β-PbF2(111), top Pb atom (originally bonded to 7 F) carrying 2 H (the surface has 2 F fewer), 1.35 nm² cell by r2SCAN+rVV10 (remark: a state may be metastable) => QTAIM charge of the Pb atom 1.16 e, sum of the Bader charges of the ligands -0.93 e, outward shift of the Pb atom 0.14 Å, shortest surface bond of the Pb atom 2.36 Å, number of unbroken bonds between the Pb atom and the surface 2